DFT-PBE run on chalcopyrite AlAgS₂, neutral Ag-on-Al antisite defect (Ag_{Al}), 32 atoms per supercell (remark: doubtful) finished: total spin moment per cell = 0.248 μ_B, max. atomic spin moment m_s = 0.018 μ_B
Stillinger-Weber (force field) run on rhombohedral HgZnSTe (R3m) finished: cell volume per atom = 26.6 Å^3/atom